Calculated properties

- Mn2ZnIn in P4/mmm, #123: r2SCAN manganese 3d occupation number per atom 5.6, normalized first moment of the occupied Mn 3d projected density of states about E_F -3.17 eV, zinc 3d occupation number per atom 10, normalized first moment of the occupied Zn 3d projected density of states about E_F -7.64 eV, indium 5s occupation number per atom 1.4, normalized first moment of the occupied In 5s projected density of states about E_F -6.42 eV
- CoNiAs in Pnma, #62: r2SCAN arsenic 4p occupation number per atom 3.8, normalized first moment of the occupied As 4p projected density of states about E_F -5.26 eV
- Y2NiPd in Pmc2_1, #26: r2SCAN yttrium 4d occupation number per atom 2.0, normalized first moment of the occupied Y 4d projected density of states about E_F -2.07 eV, nickel 3d occupation number per atom 8.9, normalized first moment of the occupied Ni 3d projected density of states about E_F -1.61 eV, palladium 4d occupation number per atom 9.3, normalized first moment of the occupied Pd 4d projected density of states about E_F -3.65 eV
- C2H8Cl2N4NiS2 in Cc, #9: r2SCAN+rVV10 hydrogen 1s occupation number per atom 0.5, occupied H 1s band center relative to the valence band maximum -8.47 eV, sulfur 3p occupation number per atom 4.4, occupied S 3p band center relative to the valence band maximum -2.32 eV, chlorine 3p occupation number per atom 5.6, occupied Cl 3p band center relative to the valence band maximum -2.55 eV
- CaLaPd4Ge2 in P-6m2, #187: r2SCAN germanium 4s occupation number per atom 1.5, normalized first moment of the occupied Ge 4s projected density of states about E_F -9.02 eV, germanium 4p occupation number per atom 3.1, normalized first moment of the occupied Ge 4p projected density of states about E_F -3.13 eV
- C7H7IO in Pca21: r2SCAN+rVV10 iodine 5p occupation number per atom 4.9, occupied I 5p band center relative to the valence band maximum -1.62 eV
- Ca5CoO6 in C2/m, #12: r2SCAN+U cobalt 3d occupation number per atom 7.2, occupied Co 3d band center relative to the valence band maximum -2.74 eV, oxygen 2p occupation number per atom 5.4, occupied O 2p band center relative to the valence band maximum -1.55 eV
- TaRh2Pt4 in C2/m, #12: r2SCAN tantalum 5d occupation number per atom 3.7, normalized first moment of the occupied Ta 5d projected density of states about E_F -3.54 eV, rhodium 4d occupation number per atom 8.2, normalized first moment of the occupied Rh 4d projected density of states about E_F -2.80 eV, platinum 5d occupation number per atom 8.9, normalized first moment of the occupied Pt 5d projected density of states about E_F -3.69 eV
- ScAuAs2 in P4/nmm: r2SCAN scandium 3d occupation number per atom 1.9, normalized first moment of the occupied Sc 3d projected density of states about E_F -2.29 eV, gold 5d occupation number per atom 9.7, normalized first moment of the occupied Au 5d projected density of states about E_F -4.52 eV, arsenic 4s occupation number per atom 1.7, normalized first moment of the occupied As 4s projected density of states about E_F -10.86 eV
- NH4FeMo2O8 in Pnma: r2SCAN+U nitrogen 2p occupation number per atom 4.2, occupied N 2p band center relative to the valence band maximum -7.33 eV, hydrogen 1s occupation number per atom 0.4, occupied H 1s band center relative to the valence band maximum -7.34 eV, iron 3d occupation number per atom 5.5, occupied Fe 3d band center relative to the valence band maximum -5.52 eV
- BaScPuO6 in P-31c, #163: r2SCAN+U barium 5p occupation number per atom 5.9, occupied Ba 5p band center relative to the valence band maximum -10.16 eV, scandium 3d occupation number per atom 1.2, occupied Sc 3d band center relative to the valence band maximum -2.25 eV, plutonium 6d occupation number per atom 1.6, occupied Pu 6d band center relative to the valence band maximum -3.24 eV
- CaAg6Al6 in Immm: r2SCAN silver 4d occupation number per atom 9.8, normalized first moment of the occupied Ag 4d projected density of states about E_F -5.65 eV, aluminum 3p occupation number per atom 2.6, normalized first moment of the occupied Al 3p projected density of states about E_F -3.89 eV
- Ca4NBr5 in C2/m: r2SCAN+rVV10 nitrogen 2p occupation number per atom 4.9, occupied N 2p band center relative to the valence band maximum -0.26 eV, bromine 4p occupation number per atom 5.7, occupied Br 4p band center relative to the valence band maximum -2.72 eV
- Co2IrPt in R-3m, #166: r2SCAN cobalt 3d occupation number per atom 7.7, normalized first moment of the occupied Co 3d projected density of states about E_F -2.69 eV, iridium 5d occupation number per atom 8.0, normalized first moment of the occupied Ir 5d projected density of states about E_F -3.58 eV, platinum 5d occupation number per atom 9.0, normalized first moment of the occupied Pt 5d projected density of states about E_F -4.11 eV
- VMn4Ga3 in P4/mmm: r2SCAN vanadium 3d occupation number per atom 3.9, normalized first moment of the occupied V 3d projected density of states about E_F -2.09 eV, manganese 3d occupation number per atom 5.7, normalized first moment of the occupied Mn 3d projected density of states about E_F -2.99 eV, gallium 4s occupation number per atom 1.2, normalized first moment of the occupied Ga 4s projected density of states about E_F -7.44 eV
- Sr3Pd2O6 in C2/c, #15: r2SCAN palladium 4d occupation number per atom 8.2, occupied Pd 4d band center relative to the valence band maximum -2.97 eV, oxygen 2p occupation number per atom 5.1, occupied O 2p band center relative to the valence band maximum -2.64 eV
- ZnIn2Se2S2 in C2, #5: r2SCAN+rVV10 zinc 3d occupation number per atom 10, occupied Zn 3d band center relative to the valence band maximum -6.27 eV, indium 5s occupation number per atom 1.0, occupied In 5s band center relative to the valence band maximum -6.12 eV, indium 5p occupation number per atom 1.6, selenium 4p occupation number per atom 4.6
- Ta3Co8Al in P3m1, #156: r2SCAN tantalum 5d occupation number per atom 4.2, normalized first moment of the occupied Ta 5d projected density of states about E_F -2.66 eV, cobalt 3d occupation number per atom 7.8, normalized first moment of the occupied Co 3d projected density of states about E_F -2.80 eV, aluminum 3p occupation number per atom 2.6, normalized first moment of the occupied Al 3p projected density of states about E_F -4.04 eV
- Ba3Sr2Pt in Immm, #71: r2SCAN barium 5p occupation number per atom 6.0, normalized first moment of the occupied Ba 5p projected density of states about E_F -14.32 eV, platinum 5d occupation number per atom 9.5, normalized first moment of the occupied Pt 5d projected density of states about E_F -3.04 eV
- Mg6RhBi2 in P-62m, #189: r2SCAN rhodium 4d occupation number per atom 9.1, normalized first moment of the occupied Rh 4d projected density of states about E_F -1.97 eV, bismuth 6s occupation number per atom 1.9, normalized first moment of the occupied Bi 6s projected density of states about E_F -11.14 eV, bismuth 6p occupation number per atom 4.7, normalized first moment of the occupied Bi 6p projected density of states about E_F -2.62 eV
- half-Heusler LiCdSb: r2SCAN+rVV10 cadmium 4d occupation number per atom 10, occupied Cd 4d band center relative to the valence band maximum -9.15 eV, antimony 5s occupation number per atom 1.7, occupied Sb 5s band center relative to the valence band maximum -9.53 eV, antimony 5p occupation number per atom 4.7, occupied Sb 5p band center relative to the valence band maximum -2.48 eV
- Ca4Ni in Ibam, #72: r2SCAN nickel 3d occupation number per atom 9.2, normalized first moment of the occupied Ni 3d projected density of states about E_F -1.55 eV
- InMoO4 in Cmmm, #65: r2SCAN+U oxygen 2p occupation number per atom 4.9, occupied O 2p band center relative to the valence band maximum -3.38 eV
- Ba4WN4Cl2 in P2_1/m, #11: r2SCAN+rVV10 chlorine 3p occupation number per atom 5.7, occupied Cl 3p band center relative to the valence band maximum -4.08 eV
- diamminedichloridoplatinum(II) in P-1, #2: r2SCAN+rVV10 platinum 5d occupation number per atom 8.6, occupied Pt 5d band center relative to the valence band maximum -2.49 eV, nitrogen 2p occupation number per atom 4.2, occupied N 2p band center relative to the valence band maximum -7.89 eV, hydrogen 1s occupation number per atom 0.5, occupied H 1s band center relative to the valence band maximum -8.66 eV
- Sn3B4O9 in P2_1/c, #14: r2SCAN oxygen 2p occupation number per atom 4.9, occupied O 2p band center relative to the valence band maximum -4.51 eV
- MnFe3 in Imm2, #44: r2SCAN manganese 3d occupation number per atom 5.7, normalized first moment of the occupied Mn 3d projected density of states about E_F -2.41 eV, iron 3d occupation number per atom 6.7, normalized first moment of the occupied Fe 3d projected density of states about E_F -2.68 eV
- Ba2La2ZnW2O12 in R-3, #148: r2SCAN zinc 3d occupation number per atom 9.9, occupied Zn 3d band center relative to the valence band maximum -4.00 eV, tungsten 5d occupation number per atom 3.0, occupied W 5d band center relative to the valence band maximum -4.16 eV, oxygen 2p occupation number per atom 5.0, occupied O 2p band center relative to the valence band maximum -2.14 eV
- Y6GaBi2 in P-62m, #189: r2SCAN+rVV10 bismuth 6s occupation number per atom 1.6, normalized first moment of the occupied Bi 6s projected density of states about E_F -11.67 eV, bismuth 6p occupation number per atom 3.8, normalized first moment of the occupied Bi 6p projected density of states about E_F -3.29 eV
- LaTiGe in P4/nmm, #129: r2SCAN lanthanum 5d occupation number per atom 2.2, normalized first moment of the occupied La 5d projected density of states about E_F -1.61 eV, lanthanum 4f occupation number per atom 0.1, normalized first moment of the occupied La 4f projected density of states about E_F -1.22 eV, titanium 3d occupation number per atom 2.8, normalized first moment of the occupied Ti 3d projected density of states about E_F -1.26 eV
- La2Au3Sn6 in I4mm, #107: r2SCAN lanthanum 5d occupation number per atom 2.2, normalized first moment of the occupied La 5d projected density of states about E_F -2.42 eV, lanthanum 4f occupation number per atom 0.2, normalized first moment of the occupied La 4f projected density of states about E_F -1.61 eV, gold 5d occupation number per atom 9.6, normalized first moment of the occupied Au 5d projected density of states about E_F -5.13 eV
- Ba4IrCuZn2 in P-6m2, #187: r2SCAN+rVV10 zinc 3d occupation number per atom 10, normalized first moment of the occupied Zn 3d projected density of states about E_F -7.39 eV